Relaxed structures from a DFT study of interstitial H in amorphous Sn-Zn oxide (Sn:Zn = 1:2)

They can include metastable forms and reference structures, such as a clean host or a free molecule. Learned potentials proposed many of the starting structures, and made any amorphous part.

A periodic cell (HO88Sn22Zn44, charge +1), relaxed in r2SCAN:
155
Lattice="12.3919 0 0 0 12.3919 0 0 0 12.3919" pbc="T T T"
O 2.22 2.398 0.125
O 3.357 5.549 0.182
Zn 3.922 9.144 0.231
Sn 8.461 10.457 0.333
O 9.654 12.24 0.272
O 2.05 8.702 0.381
O 4.562 0.667 0.475
Sn 1.668 6.657 0.608
O 7.056 8.991 0.636
Zn 2.645 0.55 0.672
Zn 8.012 1.003 0.784
O 6.927 11.745 0.804
O 0.46 4.865 0.917
O 12.216 10.35 0.96
O 12.104 7.445 1.089
Zn 3.046 3.842 1.157
Zn 10.306 2.888 1.315
Zn 5.46 5.474 1.344
O 5.04 3.443 1.406
O 12.094 1.965 1.467
O 7.551 5.962 1.492
Sn 11.111 5.793 1.642
Sn 10.849 8.994 1.581
Zn 10.756 0.396 1.727
Zn 5.536 0.151 2.091
Zn 7.625 7.885 2.098
O 4.191 9.144 2.097
O 9.093 1.664 2.204
O 9.305 10.186 2.234
O 1.869 0.246 2.42
O 9.632 7.416 2.412
O 10 4.374 2.465
O 2.192 6.811 2.527
Zn 0.485 11.291 2.478
O 2.604 3.192 2.922
Zn 2.483 8.653 2.942
Zn 1.05 1.976 2.955
Zn 8.249 5.126 3.035
O 5.158 5.321 3.229
O 6.368 1.426 3.254
Sn 5.48 3.289 3.355
O 11.351 12.14 3.416
O 4.564 11.604 3.539
O 11.428 8.959 3.592
H 2.392 3.778 3.691
O 11.609 6.023 3.708
O 6.479 8.107 3.74
Sn 5.184 9.677 3.716
O 1.53 10.158 3.804
O 7.406 3.681 3.897
Zn 1.214 5.957 3.909
Zn 9.787 10.945 3.984
Zn 2.637 11.887 3.972
Sn 8.281 1.823 4.071
Zn 4.823 6.768 4.338
Sn 10.171 7.514 4.381
Zn 10.544 4.429 4.57
O 8.595 12.304 4.625
O 3.83 8.501 4.745
O 9.014 5.897 4.781
O 10.068 2.561 4.872
Zn 11.36 0.953 4.994
O 0.714 1.85 4.956
O 4.714 2.87 5.118
O 1.815 4.566 5.05
O 1.213 7.505 5.184
O 8.984 9.041 5.19
Sn 0.247 9.384 5.181
O 6.116 10.454 5.355
Zn 4.885 12.056 5.524
Zn 7.091 8.806 5.645
O 11.22 10.732 5.764
O 2.942 12.284 5.82
Zn 0.496 3.541 5.978
Zn 3.448 4.173 5.967
O 3.892 6.13 6.005
O 7.779 1.929 6.147
O 11.171 8 6.144
Zn 7.782 5.655 6.216
Zn 7.536 12.109 6.238
O 11.468 4.841 6.342
Zn 12.381 6.486 6.521
Sn 2.773 7.807 6.472
Zn 1.801 1.273 6.572
Sn 5.928 2.616 6.808
O 6.346 4.57 6.816
O 6.815 7.362 6.839
O 1.545 9.508 6.778
Zn 9.568 2.229 6.916
O 5.685 0.579 6.995
O 11.158 1.052 7.028
Sn 9.869 9.569 6.997
Zn 2.551 11.043 7.322
Zn 5.135 6.191 7.475
O 8.382 10.907 7.452
O 4.042 3.083 7.558
Zn 11.72 11.74 7.594
O 1.352 2.831 7.741
O 1.236 7.08 7.905
O 4.02 7.983 7.974
Zn 10.392 5.144 8.056
O 8.566 5.718 8.081
O 1.177 12.26 8.074
O 11.295 10.04 8.329
O 4.126 10.829 8.326
O 10.319 3.24 8.409
Zn 12.005 2.245 8.521
O 9.193 8.49 8.559
Zn 4.706 0.205 8.715
O 6.769 2.61 8.714
Zn 0.515 8.922 8.743
Sn 7.529 7.404 8.781
Zn 7.253 4.465 8.964
O 3.144 5.318 9.127
O 5.952 5.966 9.219
Zn 7.449 10.634 9.158
Sn 2.967 3.133 9.257
O 11.585 5.831 9.374
O 6.338 9.017 9.366
Sn 1.178 5.734 9.46
Sn 4.117 9.24 9.541
O 3.152 1.125 9.615
O 2.039 9.595 9.843
O 6.299 12.234 9.877
O 9.401 1.225 9.993
Sn 1.386 0.109 10.082
Sn 7.481 1.431 10.088
Zn 10.092 9.346 10.199
Zn 9.908 3.19 10.301
O 1.331 3.903 10.336
O 0.124 1.631 10.383
O 11.903 8.662 10.54
O 8.279 4.202 10.646
O 8.73 10.764 10.635
O 12.125 11.361 10.562
O 4.426 3.561 10.65
Sn 4.482 5.645 10.72
O 7.966 7.322 10.758
Zn 10.384 12.164 10.841
O 4.385 7.683 10.953
O 1.062 6.703 11.132
Zn 11.35 6.874 11.081
O 4.759 10.158 11.271
Zn 6.328 8.397 11.358
Sn 0.838 9.881 11.587
Zn 5.527 11.815 11.728
O 2.057 11.615 11.755
O 6.976 1.964 11.891
O 10.846 3.329 11.917
O 6.045 5.631 11.945
Sn 8.104 5.716 11.913
Sn 0.4 2.989 12.034
Zn 5.077 2.443 12.114
O 10.087 6.004 12.282
O 9.856 9.049 12.257

A periodic cell (HO88Sn22Zn44, charge +1), relaxed in HSE06:
155
Lattice="12.3919 0 0 0 12.3919 0 0 0 12.3919" pbc="T T T"
O 2.204 2.407 0.131
O 3.35 5.56 0.178
Zn 3.905 9.142 0.236
Sn 8.471 10.458 0.333
O 9.65 12.23 0.279
O 2.038 8.691 0.351
O 4.56 0.659 0.476
Sn 1.659 6.659 0.603
O 7.071 9.001 0.619
Zn 2.639 0.55 0.666
Zn 8.014 0.998 0.785
O 6.937 11.739 0.805
O 0.45 4.879 0.911
O 12.225 10.337 0.959
O 12.098 7.45 1.092
Zn 3.033 3.851 1.166
Zn 10.327 2.907 1.323
Zn 5.464 5.463 1.34
O 5.027 3.445 1.428
O 12.092 1.962 1.452
O 7.552 5.975 1.477
Sn 11.113 5.808 1.638
Sn 10.851 8.996 1.579
Zn 10.752 0.411 1.729
Zn 5.537 0.15 2.096
Zn 7.627 7.901 2.089
O 4.179 9.163 2.108
O 9.097 1.681 2.197
O 9.311 10.181 2.228
O 1.868 0.23 2.419
O 9.636 7.424 2.415
O 10.015 4.394 2.461
O 2.176 6.811 2.513
Zn 0.481 11.275 2.491
Zn 1.052 1.961 2.946
O 2.565 3.208 2.92
Zn 8.264 5.142 3.021
Zn 2.486 8.64 2.963
O 6.383 1.448 3.232
O 5.184 5.32 3.235
Sn 5.511 3.301 3.359
O 11.349 12.143 3.414
O 4.576 11.596 3.546
O 11.426 8.96 3.591
H 2.37 3.779 3.697
O 11.604 6.037 3.701
O 6.465 8.126 3.733
Sn 5.165 9.673 3.73
O 1.519 10.147 3.818
O 7.429 3.683 3.875
Zn 1.21 5.955 3.907
Zn 9.787 10.955 3.974
Zn 2.647 11.868 3.967
Sn 8.287 1.829 4.061
Zn 4.832 6.766 4.344
Sn 10.178 7.518 4.372
Zn 10.534 4.445 4.577
O 8.59 12.317 4.611
O 3.82 8.496 4.747
O 9.017 5.914 4.778
O 10.059 2.566 4.866
Zn 11.357 0.969 4.991
O 0.712 1.85 4.958
O 4.744 2.884 5.113
O 1.831 4.571 5.051
O 1.216 7.503 5.188
O 8.991 9.023 5.2
Sn 0.241 9.368 5.184
O 6.092 10.44 5.359
Zn 7.095 8.809 5.639
Zn 4.876 12.032 5.556
O 11.225 10.709 5.769
O 2.936 12.262 5.825
Zn 0.523 3.546 5.986
Zn 3.47 4.182 5.96
O 3.899 6.145 6.012
O 7.774 1.933 6.136
O 11.171 7.995 6.132
Zn 7.792 5.668 6.231
Zn 7.559 12.135 6.245
O 11.475 4.835 6.339
Zn 12.377 6.488 6.525
Sn 2.766 7.799 6.476
Zn 1.785 1.252 6.568
Sn 5.931 2.622 6.812
O 6.358 4.564 6.818
O 6.821 7.367 6.847
O 1.54 9.49 6.771
Zn 9.576 2.228 6.91
O 5.687 0.594 6.999
O 11.155 1.041 7.029
Sn 9.87 9.559 6.992
Zn 2.538 11.026 7.333
O 8.395 10.904 7.438
Zn 5.146 6.211 7.479
O 4.053 3.094 7.564
Zn 11.72 11.723 7.586
O 1.361 2.819 7.738
O 1.249 7.057 7.904
O 4.006 7.999 7.97
Zn 10.396 5.13 8.066
O 8.57 5.728 8.091
O 1.169 12.246 8.087
O 11.287 10.021 8.322
O 4.11 10.826 8.349
O 10.32 3.232 8.416
Zn 12.01 2.242 8.518
O 9.175 8.498 8.549
Zn 4.705 0.199 8.721
O 6.784 2.609 8.71
Sn 7.527 7.404 8.782
Zn 0.517 8.912 8.752
Zn 7.251 4.472 8.969
O 3.141 5.316 9.149
O 5.952 5.972 9.223
Zn 7.464 10.624 9.153
Sn 2.971 3.136 9.253
O 11.604 5.839 9.358
O 6.339 9.014 9.356
Sn 1.186 5.729 9.466
Sn 4.11 9.232 9.546
O 3.132 1.135 9.604
O 2.041 9.579 9.852
O 6.302 12.239 9.881
O 9.371 1.227 10.008
Sn 1.375 0.116 10.08
Sn 7.462 1.434 10.091
Zn 10.1 9.346 10.193
Zn 9.892 3.181 10.312
O 1.327 3.894 10.315
O 0.126 1.63 10.388
O 11.91 8.661 10.549
O 8.733 10.757 10.641
O 12.123 11.364 10.559
O 4.412 3.564 10.655
O 8.277 4.216 10.658
Sn 4.484 5.642 10.724
O 7.958 7.318 10.751
Zn 10.37 12.163 10.847
O 4.387 7.674 10.939
O 1.051 6.678 11.137
Zn 11.357 6.86 11.079
Zn 6.327 8.411 11.343
O 4.76 10.14 11.272
Sn 0.832 9.885 11.58
O 2.045 11.619 11.736
Zn 5.532 11.8 11.737
O 6.974 1.96 11.887
O 10.862 3.335 11.912
O 6.046 5.616 11.939
Sn 8.101 5.728 11.909
Sn 0.4 2.991 12.023
Zn 5.08 2.446 12.13
O 10.079 6.008 12.289
O 9.864 9.062 12.263

A periodic cell (HO88Sn22Zn44, charge +1), relaxed in r2SCAN:
155
Lattice="12.3919 0 0 0 12.3919 0 0 0 12.3919" pbc="T T T"
O 3.277 5.506 0.134
Zn 3.988 8.86 0.113
O 9.647 12.389 0.05
O 2.26 2.46 0.212
O 4.579 0.695 0.38
O 2.02 8.664 0.388
Sn 8.448 10.621 0.373
Sn 1.599 6.618 0.524
Zn 2.659 0.572 0.602
Zn 8.086 1.26 0.667
O 6.965 11.958 0.73
O 0.307 4.934 0.783
O 7.05 9.171 0.796
O 12.004 7.453 1.024
O 12.22 10.387 0.986
Zn 3.186 3.84 1.223
O 5.214 3.407 1.348
Zn 5.508 5.45 1.365
O 7.531 6 1.474
Sn 10.953 5.812 1.563
Sn 10.858 9.054 1.634
O 12.382 2.308 1.772
Zn 10.326 0.038 1.866
Zn 5.581 0.192 1.995
O 4.242 8.854 1.992
Zn 7.591 7.881 2.071
O 9.798 4.372 2.182
O 9.491 10.539 2.232
O 8.977 1.515 2.298
Zn 10.626 2.656 2.31
O 1.975 0.348 2.426
O 9.569 7.526 2.407
Zn 0.499 11.517 2.397
O 2.079 6.769 2.45
Zn 2.454 8.642 2.779
Zn 8.145 5.008 2.994
Zn 1.471 2.159 3.109
O 3.087 3.346 3.128
O 5.175 5.283 3.237
O 4.53 11.464 3.234
Sn 5.273 3.195 3.362
O 11.401 12.262 3.436
O 6.101 1.252 3.584
O 11.45 5.977 3.65
O 11.393 8.934 3.605
Sn 5.209 9.618 3.554
O 6.497 8.043 3.734
O 1.5 10.158 3.675
O 7.272 3.549 3.791
Zn 1.052 5.962 3.781
Zn 2.677 11.774 3.912
Sn 8.262 1.823 4.214
Zn 9.903 10.995 4.181
Zn 4.939 6.795 4.301
O 10.231 2.604 4.375
Sn 10.107 7.497 4.398
Zn 10.45 4.479 4.696
O 8.912 5.859 4.748
O 3.846 8.534 4.65
O 8.641 12.331 4.752
Zn 5.094 0.031 5.011
Zn 11.51 1.152 4.965
O 0.948 1.925 5.048
Zn 3.233 4.327 5.058
O 1.212 7.543 5.075
Sn 0.28 9.373 5.116
O 6.174 10.462 5.137
O 8.998 9.035 5.228
O 4.639 2.969 5.263
O 1.448 4.887 5.291
Zn 7.076 8.806 5.606
O 11.241 10.697 5.731
O 3.174 12.342 5.669
O 3.869 6.121 5.861
Zn 0.447 3.485 6.123
O 11.193 7.941 6.132
Zn 7.436 11.79 6.136
O 7.993 2.268 6.214
Zn 7.668 5.604 6.205
Sn 2.805 7.829 6.309
O 11.367 4.798 6.404
Zn 0.109 6.36 6.39
Zn 2.283 1.456 6.584
O 5.915 0.519 6.73
O 1.623 9.531 6.676
Sn 5.967 2.578 6.816
O 6.755 7.347 6.775
O 6.222 4.559 6.909
O 11.188 1.147 6.953
Sn 9.947 9.499 7.057
Zn 2.709 11.078 7.099
O 8.387 10.763 7.429
Zn 11.883 11.812 7.357
Zn 9.437 1.869 7.533
Zn 4.983 6.09 7.461
O 4.127 2.217 7.811
O 1.444 2.862 7.816
O 3.927 7.958 7.906
Zn 10.306 5.073 8.015
O 8.508 5.719 8.041
O 1.101 7.032 7.951
O 1.32 12.265 7.951
O 11.44 10.134 8.259
O 4.101 10.913 8.37
Zn 4.669 0.369 8.556
Zn 12.083 2.261 8.573
O 10.384 3.211 8.639
O 9.236 8.402 8.582
O 6.87 2.613 8.681
Sn 7.452 7.408 8.712
Zn 0.526 8.846 8.73
Zn 7.211 4.477 8.979
Zn 7.321 10.717 9.038
O 3.107 5.17 9.051
O 5.897 6.001 9.208
O 6.247 9.013 9.199
Sn 2.968 3.009 9.346
O 9.334 0.821 9.447
Sn 1.123 5.6 9.431
Sn 4.096 9.237 9.472
O 11.474 5.552 9.552
H 11.625 10.806 9.725
O 1.956 9.759 9.828
O 6.235 12.296 9.78
O 3.127 1.055 9.927
Sn 7.569 1.378 10.005
Sn 1.476 12.305 9.976
O 0.156 1.417 10.319
O 1.296 3.822 10.417
Zn 9.724 9.067 10.407
Zn 10.212 3.953 10.476
O 11.774 8.708 10.531
O 12.022 11.296 10.497
O 4.466 3.587 10.622
O 8.32 4.364 10.616
Sn 4.411 5.675 10.69
O 7.951 7.452 10.723
O 4.043 7.664 10.822
O 8.166 10.357 10.759
Zn 10.727 0.774 10.943
O 1.058 6.746 11.015
Zn 11.379 6.903 11.054
Zn 6.644 8.936 11.26
O 4.851 10.069 11.255
Sn 0.794 9.828 11.63
Zn 5.496 11.828 11.627
O 7.066 2.094 11.735
O 10.862 2.77 11.826
O 1.879 11.601 11.822
O 5.958 5.752 11.942
Sn 7.997 5.827 11.885
Zn 5.13 2.448 12.036
O 10.042 5.96 12.137
Sn 0.401 3.022 12.229
O 9.793 9.138 12.371

A periodic cell (HO88Sn22Zn44, charge +1), relaxed in HSE06:
155
Lattice="12.3919 0 0 0 12.3919 0 0 0 12.3919" pbc="T T T"
O 9.64 12.377 0.049
O 3.273 5.51 0.139
Zn 3.988 8.867 0.115
O 2.237 2.465 0.226
O 4.577 0.684 0.371
O 2.023 8.658 0.377
Sn 8.449 10.614 0.364
Sn 1.606 6.623 0.531
Zn 2.652 0.569 0.592
Zn 8.083 1.241 0.659
O 6.969 11.944 0.733
O 0.3 4.96 0.79
O 7.068 9.168 0.778
O 12.006 7.464 1.04
O 12.236 10.373 0.975
Zn 3.197 3.832 1.227
O 5.215 3.4 1.354
Zn 5.527 5.428 1.36
O 7.533 6.013 1.467
Sn 10.951 5.842 1.572
Sn 10.863 9.064 1.627
O 12.379 2.352 1.786
Zn 10.284 0.031 1.88
Zn 5.571 0.182 1.992
O 4.239 8.918 2.002
Zn 7.59 7.894 2.073
O 9.815 4.402 2.193
O 9.489 10.53 2.223
O 8.974 1.53 2.29
Zn 10.616 2.677 2.318
O 1.965 0.334 2.419
O 2.075 6.784 2.446
O 9.577 7.54 2.411
Zn 0.484 11.506 2.406
Zn 2.45 8.658 2.76
Zn 8.154 5.018 2.99
Zn 1.476 2.15 3.105
O 3.109 3.322 3.134
O 5.166 5.274 3.234
O 4.537 11.475 3.269
Sn 5.279 3.197 3.363
O 11.387 12.263 3.431
O 6.092 1.267 3.565
O 11.451 5.998 3.649
O 11.391 8.942 3.601
Sn 5.192 9.629 3.586
O 6.476 8.058 3.724
O 1.484 10.152 3.687
O 7.275 3.545 3.756
Zn 1.051 5.976 3.783
Zn 2.671 11.756 3.906
Sn 8.252 1.829 4.199
Zn 9.903 10.995 4.184
Zn 4.933 6.797 4.283
O 10.206 2.619 4.372
Sn 10.117 7.505 4.389
Zn 10.447 4.494 4.702
O 8.921 5.879 4.749
O 3.838 8.54 4.652
O 8.626 12.339 4.722
Zn 5.06 0.091 5.016
Zn 11.47 1.164 4.962
O 0.903 1.929 5.037
Zn 3.261 4.326 5.06
O 1.214 7.541 5.092
Sn 0.274 9.36 5.12
O 9.005 9.018 5.234
O 6.17 10.443 5.151
O 4.675 2.974 5.268
O 1.476 4.888 5.274
Zn 7.083 8.793 5.599
O 11.24 10.675 5.735
O 3.14 12.334 5.677
O 3.881 6.139 5.86
Zn 0.478 3.51 6.12
O 11.193 7.943 6.119
Zn 7.426 11.78 6.111
O 7.985 2.265 6.186
Zn 7.693 5.616 6.225
Sn 2.816 7.832 6.299
O 11.379 4.804 6.402
Zn 0.114 6.37 6.399
Zn 2.129 1.366 6.573
O 5.918 0.536 6.713
O 1.625 9.515 6.66
Sn 5.986 2.591 6.826
O 6.765 7.348 6.79
O 6.245 4.562 6.911
O 11.173 1.132 6.954
Sn 9.941 9.489 7.052
Zn 2.711 11.05 7.114
Zn 5.015 6.105 7.447
O 8.396 10.764 7.41
Zn 11.849 11.793 7.369
Zn 9.425 1.881 7.532
O 1.459 2.832 7.803
O 4.217 2.257 7.884
O 3.911 7.969 7.901
Zn 10.323 5.079 8.023
O 1.085 6.998 7.98
O 1.3 12.231 7.954
O 8.523 5.735 8.058
O 11.427 10.103 8.258
O 4.089 10.911 8.397
Zn 4.669 0.375 8.545
Zn 12.074 2.262 8.564
O 10.38 3.218 8.632
O 9.218 8.413 8.575
O 6.971 2.614 8.651
Sn 7.452 7.406 8.72
Zn 0.527 8.816 8.749
Zn 7.23 4.485 8.995
Zn 7.326 10.7 9.025
O 3.092 5.164 9.083
O 5.899 5.997 9.211
O 6.244 9.003 9.191
Sn 2.98 3.016 9.339
O 9.326 0.825 9.46
Sn 1.122 5.589 9.461
Sn 4.09 9.225 9.477
O 11.481 5.54 9.574
H 11.66 10.773 9.707
O 1.973 9.693 9.84
O 6.24 12.297 9.771
O 3.089 1.069 9.901
Sn 7.564 1.365 9.995
Sn 1.452 12.331 9.971
O 0.114 1.393 10.283
O 1.282 3.799 10.407
Zn 9.739 9.089 10.398
Zn 10.212 3.947 10.475
O 11.783 8.7 10.549
O 12.058 11.263 10.472
O 4.449 3.594 10.642
O 8.33 4.379 10.643
Sn 4.418 5.67 10.696
O 7.948 7.446 10.718
O 4.066 7.652 10.821
O 8.168 10.36 10.755
Zn 10.711 0.785 10.947
O 1.056 6.728 11.036
Zn 11.385 6.895 11.071
Zn 6.649 8.937 11.246
O 4.853 10.058 11.246
Sn 0.811 9.822 11.617
Zn 5.5 11.817 11.621
O 7.072 2.075 11.717
O 10.891 2.782 11.827
O 1.881 11.599 11.788
O 5.967 5.74 11.936
Sn 8 5.843 11.889
Zn 5.147 2.445 12.039
O 10.031 5.991 12.165
Sn 0.401 3.063 12.262
O 9.802 9.155 12.37

A periodic cell (HO88Sn22Zn44, charge +1), relaxed in r2SCAN:
155
Lattice="12.3919 0 0 0 12.3919 0 0 0 12.3919" pbc="T T T"
O 2.182 2.417 0.177
O 3.381 5.565 0.195
O 2.054 8.717 0.337
Zn 3.907 9.21 0.272
Sn 8.464 10.462 0.337
O 9.633 12.245 0.267
O 4.532 0.658 0.496
Sn 1.679 6.693 0.572
O 7.056 9.005 0.645
Zn 2.611 0.561 0.693
Zn 7.993 0.999 0.79
O 0.451 4.879 0.83
O 6.914 11.746 0.82
O 12.104 7.446 1.038
O 12.224 10.366 0.961
Zn 2.914 3.891 1.207
Zn 10.258 2.891 1.272
Zn 5.352 5.478 1.317
O 12.035 1.96 1.429
O 4.83 3.398 1.54
O 7.527 5.98 1.472
Sn 11.123 5.79 1.618
Sn 10.864 8.997 1.577
Zn 10.737 0.38 1.728
Zn 5.53 0.195 2.107
Zn 7.66 7.888 2.086
O 4.168 9.127 2.128
O 9.09 1.657 2.199
O 9.318 10.188 2.238
O 10.001 4.373 2.442
O 9.665 7.399 2.412
O 1.858 0.349 2.475
O 2.194 6.77 2.495
Zn 0.521 11.302 2.474
Zn 0.876 2.008 2.962
O 1.983 3.712 2.952
Zn 8.27 5.178 3.009
Zn 2.51 8.556 3.095
O 5.242 5.367 3.224
O 6.391 1.464 3.27
Sn 5.59 3.356 3.396
O 11.382 12.155 3.413
O 4.57 11.627 3.545
O 11.447 8.962 3.577
H 2.571 3.537 3.7
O 11.669 5.978 3.677
O 6.519 8.139 3.737
Sn 5.216 9.708 3.694
Zn 1.322 5.689 3.806
O 1.552 10.176 3.798
O 7.496 3.701 3.913
Zn 9.837 10.921 3.998
Zn 2.64 11.89 3.982
Sn 8.316 1.802 4.075
Zn 4.964 6.816 4.366
Sn 10.24 7.481 4.381
Zn 10.535 4.41 4.538
O 8.633 12.287 4.624
O 9.026 5.903 4.76
O 3.897 8.543 4.765
O 10.09 2.531 4.869
Zn 11.373 0.926 5.019
O 0.727 1.882 4.981
O 1.318 7.55 5.05
O 4.628 2.95 5.072
O 9.03 8.996 5.199
Sn 0.277 9.362 5.173
O 6.161 10.483 5.337
O 1.664 4.852 5.526
Zn 4.878 12.014 5.562
Zn 7.13 8.834 5.651
O 11.239 10.711 5.755
O 2.945 12.274 5.837
O 3.977 6.165 5.966
O 7.765 1.915 6.133
Zn 0.414 3.495 6.056
Zn 3.405 4.249 6.065
O 11.263 7.946 6.122
Zn 7.808 5.663 6.212
Zn 7.56 12.084 6.228
O 11.381 4.827 6.317
Zn 0.189 6.333 6.313
Sn 2.793 7.799 6.445
Zn 1.828 1.266 6.599
Sn 5.901 2.616 6.792
O 6.354 4.562 6.774
O 6.838 7.376 6.835
O 1.564 9.494 6.779
Zn 9.558 2.229 6.91
O 5.673 0.588 7
O 11.144 1.029 7.037
Sn 9.905 9.516 6.996
Zn 2.557 11.025 7.349
O 8.389 10.853 7.434
Zn 5.164 6.226 7.471
O 4.023 3.063 7.553
Zn 11.727 11.713 7.583
O 1.34 2.78 7.781
O 1.235 7.057 7.856
Zn 10.411 5.175 8.024
O 4.016 7.974 7.977
O 8.568 5.722 8.082
O 1.175 12.242 8.076
O 11.317 10.014 8.322
O 4.154 10.823 8.327
O 10.319 3.245 8.384
Zn 11.98 2.214 8.537
O 9.228 8.456 8.575
Zn 4.72 0.202 8.737
O 6.735 2.628 8.701
Zn 0.534 8.874 8.716
Sn 7.537 7.415 8.79
Zn 7.259 4.471 8.926
O 3.15 5.292 9.106
O 5.958 5.961 9.208
Zn 7.459 10.671 9.159
Sn 2.952 3.111 9.265
Sn 1.18 5.727 9.422
O 11.585 5.787 9.398
O 6.353 9.036 9.365
Sn 4.119 9.23 9.546
O 3.146 1.105 9.626
O 2.04 9.622 9.825
O 6.312 12.28 9.911
O 9.345 1.248 10.014
Sn 1.374 0.095 10.081
Sn 7.433 1.534 10.149
Zn 10.112 9.351 10.199
Zn 9.914 3.206 10.262
O 1.332 3.904 10.336
O 0.116 1.622 10.391
O 11.911 8.647 10.53
O 8.252 4.155 10.629
O 8.739 10.754 10.632
O 12.099 11.363 10.557
O 4.394 3.536 10.664
Sn 4.486 5.627 10.702
O 7.916 7.295 10.777
Zn 10.351 12.178 10.827
O 4.418 7.665 10.947
O 1.114 6.719 11.083
Zn 11.362 6.856 11.078
O 4.764 10.155 11.28
Zn 6.324 8.43 11.362
Sn 0.823 9.882 11.572
Zn 5.519 11.828 11.738
O 2.035 11.624 11.771
O 10.821 3.334 11.889
O 6.033 5.461 11.944
Sn 8.082 5.676 11.909
O 6.913 2.01 11.968
Sn 0.375 3.004 12.009
Zn 4.995 2.468 12.184
O 10.069 5.994 12.269
O 9.862 9.055 12.258

A periodic cell (HO88Sn22Zn44, charge +1), relaxed in HSE06:
155
Lattice="12.3919 0 0 0 12.3919 0 0 0 12.3919" pbc="T T T"
O 2.163 2.424 0.183
O 3.371 5.575 0.19
O 2.042 8.709 0.314
Zn 3.891 9.205 0.278
Sn 8.474 10.462 0.339
O 9.631 12.235 0.276
O 4.535 0.653 0.494
Sn 1.669 6.695 0.57
O 7.073 9.013 0.629
Zn 2.611 0.562 0.68
Zn 7.996 0.995 0.787
O 0.436 4.893 0.825
O 6.925 11.74 0.819
O 12.1 7.451 1.049
O 12.234 10.351 0.96
Zn 2.917 3.896 1.201
Zn 10.278 2.911 1.281
Zn 5.353 5.473 1.319
O 12.037 1.962 1.421
O 7.533 5.991 1.465
O 4.834 3.403 1.55
Sn 11.121 5.807 1.618
Sn 10.867 9 1.577
Zn 10.731 0.4 1.732
Zn 5.532 0.187 2.109
Zn 7.657 7.903 2.082
O 4.162 9.146 2.14
O 9.088 1.676 2.192
O 9.327 10.184 2.232
O 10.013 4.394 2.439
O 9.668 7.409 2.416
O 1.862 0.329 2.467
O 2.182 6.776 2.482
Zn 0.514 11.29 2.484
Zn 0.898 1.998 2.945
O 1.979 3.708 2.94
Zn 8.279 5.183 3.002
Zn 2.508 8.555 3.097
O 5.251 5.36 3.228
O 6.396 1.478 3.251
Sn 5.598 3.358 3.399
O 11.379 12.159 3.411
O 11.444 8.96 3.577
O 4.579 11.616 3.551
H 2.55 3.563 3.701
O 11.661 5.991 3.672
O 6.502 8.156 3.735
Sn 5.194 9.702 3.716
Zn 1.31 5.697 3.796
O 1.537 10.166 3.811
O 7.5 3.697 3.891
Zn 9.839 10.932 3.989
Zn 2.646 11.87 3.976
Sn 8.311 1.808 4.065
Zn 4.957 6.811 4.366
Sn 10.242 7.484 4.374
Zn 10.525 4.423 4.546
O 8.624 12.298 4.604
O 9.029 5.916 4.761
O 3.884 8.537 4.771
O 10.074 2.537 4.862
Zn 11.372 0.95 5.009
O 0.728 1.882 4.973
O 4.66 2.957 5.079
O 1.319 7.546 5.058
O 9.034 8.977 5.213
Sn 0.271 9.344 5.175
O 6.141 10.475 5.344
O 1.688 4.847 5.503
Zn 7.132 8.836 5.647
Zn 4.869 12.01 5.582
O 11.241 10.686 5.757
O 2.936 12.255 5.839
O 3.982 6.177 5.98
O 7.759 1.913 6.122
Zn 0.447 3.501 6.057
Zn 3.429 4.258 6.068
O 11.262 7.939 6.108
Zn 7.818 5.674 6.23
Zn 7.574 12.09 6.221
O 11.394 4.816 6.316
Zn 0.189 6.33 6.313
Sn 2.785 7.791 6.451
Zn 1.805 1.243 6.594
Sn 5.91 2.623 6.801
O 6.369 4.557 6.783
O 6.846 7.382 6.848
O 1.558 9.477 6.771
Zn 9.566 2.225 6.904
O 5.665 0.606 7.003
O 11.149 1.023 7.032
Sn 9.907 9.508 6.992
O 8.403 10.852 7.422
Zn 2.544 11.008 7.353
Zn 5.176 6.251 7.478
O 4.042 3.084 7.57
Zn 11.728 11.7 7.572
O 1.351 2.772 7.776
O 1.247 7.035 7.856
Zn 10.419 5.159 8.032
O 4.002 7.991 7.973
O 8.575 5.731 8.095
O 1.169 12.23 8.089
O 11.311 9.998 8.313
O 10.316 3.235 8.395
O 4.132 10.818 8.351
Zn 11.985 2.218 8.535
O 9.211 8.468 8.566
Zn 4.711 0.195 8.736
O 6.76 2.623 8.701
Zn 0.533 8.866 8.724
Sn 7.54 7.412 8.794
Zn 7.26 4.476 8.942
O 3.147 5.294 9.133
O 5.96 5.965 9.216
Zn 7.473 10.65 9.152
Sn 2.958 3.117 9.266
Sn 1.188 5.725 9.431
O 11.606 5.793 9.384
O 6.353 9.026 9.357
O 3.126 1.117 9.617
Sn 4.109 9.223 9.552
O 2.04 9.597 9.835
O 6.306 12.271 9.906
O 9.325 1.244 10.026
Sn 1.363 0.106 10.08
Sn 7.422 1.507 10.136
Zn 10.114 9.348 10.197
Zn 9.888 3.199 10.277
O 1.329 3.896 10.318
O 0.118 1.625 10.395
O 11.915 8.648 10.54
O 8.74 10.75 10.639
O 12.101 11.365 10.554
O 4.384 3.545 10.673
O 8.252 4.184 10.651
Sn 4.49 5.628 10.708
O 7.918 7.297 10.771
Zn 10.343 12.175 10.838
O 4.416 7.658 10.932
O 1.101 6.699 11.091
Zn 11.37 6.843 11.075
Zn 6.322 8.437 11.35
O 4.761 10.138 11.283
Sn 0.82 9.886 11.565
O 2.025 11.628 11.75
Zn 5.525 11.811 11.745
O 6.921 1.994 11.944
O 10.835 3.337 11.885
O 6.033 5.485 11.945
Sn 8.082 5.699 11.912
Sn 0.374 3.01 12.001
Zn 5.016 2.469 12.192
O 10.064 6.002 12.278
O 9.869 9.069 12.267
